DFT results

We ran PBEsol on La2LuAlO6 (C2/m) and found that its static dielectric constant is 28.3.
We ran PBEsol on a neutral lithium interstitial defect in ZB indium(III) arsenide (supercell size: 32 atoms, chemical potential limit: In-rich) and found that its formation energy is -0.20 eV.
We ran PBE on the zirconium mononitride (10-10) surface (#194) (slab thickness = 11.1 Å) and found that its density of states within about 0.2 eV of the Fermi level is 0.386 states/eV per atom.
We ran PBEsol on CoNiAl2 (P4/mmm) and found that its density of states within about 0.4 eV of the Fermi level is 0.548 states/eV per atom.
When lithium-site nickel in antifluorite lithium sulphide (1-in-32 replacement) is calculated with PBEsol, the substitution energy is 2.99 eV.
When FeB-type titanium monosilicide is calculated with LDA, the formation energy is -0.86 eV/atom. When it is measured, the formation enthalpy is -164.6 kJ/mol (298 K).
When Ge4SSe3 (#6) is calculated with rVV10, the formation energy is -0.30 eV/atom.
We ran rev-vdW-DF2 on selenium-site bismuth (next to 3 W) in TaWSe2Te2 (#156) (1-in-8 replacement) (remark: doubtful) and found that its density of states within about 0.4 eV of the Fermi level is 0.528 states/eV per atom.
When SbAsTa2O8 (#34) is calculated with PBE, the formation energy is -2.17 eV/atom.
When a sheet of Ti2SnS3Se3 is calculated with rev-vdW-DF2, the density of states within about 0.4 eV of the Fermi level is 0.311 states/eV per atom.
When a neutral vacant zirconium site in tetragonal zirconium dioxide (supercell size: 24 atoms, chemical potential limit: Zr-rich) is calculated with MACE-MPA-0 (machine-learned potential), the formation energy is 15.33 eV.
We ran SevenNet-l3i5 (machine-learned potential) on a neutral O interstitial in rock-salt MgSe (Fm-3m) (32-atom cell, Se-rich) and found that its formation energy is -0.66 eV.
When a sheet of MoZrS4 (#8) (2 monolayers) is calculated with PBE+D3(BJ), the work function is 6.16 eV.
We ran WC on AgCuCo2 (#25) (remark: doubtful: it includes the strain energy of another functional's geometry) and found that its energy of mixing from CoAg and CoCu in the P-6m2 structure is 31.91 meV/atom.
When the (010) surface of WMo (Cmmm) (9.0 Å film) is calculated with PBEsol (remark: doubtful: it includes the strain energy of another functional's geometry), the surface energy is 3.35 J/m2.
When the B2 RuAl (110) surface (slab thickness = 10.5 Å) is calculated with PBE, the density of states within about 0.2 eV of the Fermi level is 0.934 states/eV per atom.
When gamma-CuTi (#129) is calculated with PBEsol, the lattice constant a is 3.077 Å, the lattice constant c is 5.843 Å, the density is 6.690 g/cm³, the mean distance to the nearest neighbour is 2.566 Å and the shortest distance between two atoms is 2.525 Å. In the lab, it shows a = 3.108, c = 5.887 Å (γ, tetragonal). In the lab, CuTi (amorphous) shows a density of 6.25 g/cm³.
We ran PBE+D3(BJ) on a sheet of Ga2TeSe (#8) (2 monolayers) (remark: doubtful) and found that its electron affinity is 3.89 eV.
When Pd substituting for Ni (next to 4 Al and 10 Ni) in Ni3Al2 (P4/mmm) (1 in 24) is calculated with r²SCAN (remark: doubtful), the net spin moment of the cell is 1.602 μB.
We ran PBEsol+D3(BJ) on the zinc sulphide (11-20) surface (#160) (slab thickness = 3.8 Å) and found that its electron affinity is 2.64 eV. In the lab, ZnS (zincblende, F-43m) shows an electron affinity of 3.9 eV.
When a neutral vacant sulfur site (site 1 of 4) in GeSb2S4 (#160) (28-atom supercell) is calculated with B3LYP, the calculated widest gap near the Fermi level is 0.822 eV and the calculated gap between filled and empty levels is 0.822 eV.
We ran PBEsol on the HZO (010) surface (#11) (slab thickness = 5.4 Å) and found that its ionization energy is 5.84 eV.
When a neutral Mo-on-W antisite in WMoCuAl5 (Cmmm) (under +1.5% of biaxial strain in the (110) plane (on the ordered crystal's own axes), 32-atom cell, from the pure elements) is calculated with PBE, the formation energy is -0.50 eV.
We ran LDA on P substituting for N (site 4 of 4) in TiMoN2 (P3m1) (25% P) and found that its density of states within about 0.4 eV of the Fermi level is 0.523 states/eV per atom, its net spin moment of the cell is 0.000 μB and its largest spin moment on one atom is 0.000 μB.